Calculated properties

near-interface Ga vacancy, Si3N4 on the polar faces of Al0.25Ga0.75N, site in Al0.25Ga0.75N, distance to interface 1 = 3.2 Å, Al0.25Ga0.75N(0001) metal face next to Si3N4 | HISS (remark: one site in one model; shallow levels aren't counted; the defect moves or rebonds away from this site; a broken-symmetry spin state) | stable charge state q at EF = EV (Al0.25Ga0.75N): 4 e | thermodynamically stable charge state at EF = E_CBM in Al0.25Ga0.75N: -3 e
an N vacancy with added F near the interface of Al2O3 on Al0.25Ga0.75N(0001), 4.0 Å into the Al0.25Ga0.75N from interface 1, the Ga face, (0001), of Al0.25Ga0.75N against Al2O3 | HSE06 (remark: one site in one model; shallow levels aren't counted) | stable charge state q at EF = EV (Al0.25Ga0.75N): 2 e | thermodynamically stable charge state at EF = E_CBM in Al0.25Ga0.75N: 0.00 e
V_O near the SiO2/Al0.25Ga0.75N interface on the polar faces of Al0.25Ga0.75N, a-SiO2/Al0.25Ga0.75N(000-1) N-face, interface 2, 4.7 Å into the a-SiO2, site bonded to 2 Si | HSE06 (remark: one site in one model; shallow levels aren't counted; its rebonding leaves an atom further out short of a bond) | stable charge state q at EF = EV (Al0.25Ga0.75N): 2 e | thermodynamically stable charge state at EF = E_CBM in Al0.25Ga0.75N: 0.00 e